Q: What does HSE06 on r2SCAN geometries give for C on Si's site at the C core of the basal 90° Shockley partial in silicon carbide (SiC) (space group P6_3mc, no. 186) (4H polytype, Burgers vector 1/3⟨1-100⟩, line along ⟨11-20⟩, glide plane (0001), core structure: glide set, with the single-period reconstruction, one defect per 12.3 Å of line) (remark: the same calculation in r2SCAN missed its lab check in Si)?
A: The dislocation binding energy of the defect with charge 0, positive if attractive is 1.02 eV.

Task: estimate the r2SCAN result for interstitial Ga at the Frank partial of interstitial type in silicon (Si) (space group Fd-3m, no. 227) (Burgers vector 1/3⟨111⟩, line along ⟨110⟩, fault plane (111), core structure: 5/7 ring, with every atom fourfold, one defect per 15.4 Å of line) (remark: this method missed its lab check).
Answer: binding energy to the dislocation (positive = attractive) at a Fermi level 0.16 eV above the VBM 1.46 eV and binding energy to the dislocation (positive = attractive) at a Fermi level 0.42 eV above the VBM 1.57 eV

Q: What does HSE06 on r2SCAN geometries give for Ti on Ga's site at the As core of the Lomer edge dislocation in GaAs (space group F-43m) (Burgers vector 1/2⟨110⟩, line along ⟨110⟩, glide plane (001), core structure: 5/7 ring, one defect per 16.0 Å of line) (remark: the same calculation in r2SCAN missed its lab check in Si; may be much too strong, as the cell's other dislocations add to the shear; the crystal between the cell's cores is strongly sheared)?
A: The dislocation binding energy of the defect with charge 0, positive if attractive is 0.48 eV.